Calculated properties

Formula & Symmetry & Case & Theory & Remark & Result \\
\hline
wurtzite AlN & P63mc, #186 & Li_Al-Hf_Al complex, charge 0, spin 1/2, about C1 symmetry, nucleus: Al with 4 N at 1.87 to 1.89 Å, 1.89 Å from the atom with the most spin, the lower in isotropic coupling's size of 2 such & r2SCAN on HSE06 geometries & the isotropic part lacks core polarization & ²⁷Al isotropic hyperfine coupling constant -27.6 MHz; ²⁷Al dipolar hyperfine coupling b (A_∥ = a_iso + 2b) 0.87 MHz \\
C-type dysprosium oxide & - & lead atom occupying a dysprosium lattice site, at the 8a Wyckoff position with 6 O nearest neighbours, average distance 2.28 Å & DFT (r2SCAN) & - & shortest Pb–O separation, defect charge +1 2.21 angstrom; off-centre displacement of the Pb atom at charge +1 0.00 angstrom; shortest Pb–O separation, defect charge -2 2.52 angstrom; off-centre displacement of the Pb atom at charge -2 0.30 angstrom \\
TiN(111), with a full layer of F in the places of the next N & - & recoil ejection of F from the surface, fluorine at a depth of 0.02 Å from the slab's highest atom, attached through 3 F–Ti bonds, recoiling perpendicularly outward, 0 K, 0.93 nm² cell & DFT (r2SCAN) & - & ⟨d(F-Ti)⟩ to the surface before the kick 2.13 angstrom; pre-kick Bader charge of the kicked F -0.78 e; pre-recoil average Bader net charge of the titanium atoms bonded to it 1.74 e \\
Hf0.5Zr0.5O2:Ti (12.5 cat%) in the monoclinic P21/c phase & - & ε_xx = ε_yy = +2% referred to the polar phase's (111) plane, this phase's own lowest-energy orientation, one SQS realization, Hf14Zr14Ti4O64 & DFT (LDA) & not checked against measurements & energy difference from the polar Pca2_1 film, E − E_film(Pca2_1) -20.5 meV per formula unit \\